r2SCAN run on orthorhombic Br5 In1 Sn2 (space group Fmmm, orthorhombic), In-site Pb, substituted fraction x = 1/4 finished: energy of substitution = 1.11 eV